Computed values

MS2 run on Ge1 Ta1 V1 (P6̄2m, No. 189) finished: total magnetic moment per atom = 0.42 μB/atom